First-principles data

alpha-Na2PtO3 in C2/c, at 600 K; r2SCAN; phonon thermal conductivity in the a direction inside one 100 nm grain: 5.0 W/(m K); intragranular κ_lat along the b axis (grain size 100 nm): 5.0 W/(m K); c-axis lattice thermal conductivity of a single 100 nm grain: 1.8 W/(m K)
tetragonal TiGaSbO6 in P42nm, #102, evaluated at temperature T = 300 K; r2SCAN; κ_ph: 13 W/(m K); lattice thermal conductivity κ_l in the absence of isotopic disorder: 13 W/(m K); phonon thermal conductivity for a grain size of 100 nm: 8.1 W/(m K); lattice thermal diffusivity (D_lat): 4.7 mm²/s; constant-volume volumetric heat capacity ρc_v: 2.84 MJ/(m³ K); specific-heat-weighted anharmonic phonon linewidth in percent of frequency: 1.7
orthorhombic Au2CaGeS4 in I222, #23; r2SCAN; NLO coefficient d_powder: 7.39 pm/V; maximum SHG coefficient d for parallel pump and harmonic polarizations: 10.1 pm/V; Miller coefficient: 0.051 pm/V
YCr(BO3)2 in R-3, at 600 K; r²SCAN+U; κ_L,a: 6.4 W/(m K); b-direction phonon thermal conductivity k_ph: 6.4 W/(m K); lattice thermal conductivity κ_l in the c direction: 5.1 W/(m K)